Calculated properties

| crystal | space group | case | functional | result |
|---|---|---|---|---|
| Pb$_{4}$CdSTe$_{4}$ | R3m | (11-20) face, 8.8 Å thick layer | PET-OMat-S (machine-learned potential) | surface formation energy 0.1 J/m2 |
| SnPtS$_{2}$TeSe | - | isolated sheet | GGA-PBEsol | calculated E$_{gap}$ 0.3 eV |
| In2AlNP2 | P3m1 | (11-20) surface, 7.7 Å film | GGA-PBEsol | calculated E$_{gap}$ 0.9 eV |
| ordered Sr$_{0.5}$Ca$_{0.5}$F$_{2}$ | R-3m | (11-20) face, 7.9 Å thick layer | PW91 | CBM depth below vacuum 1.1 eV |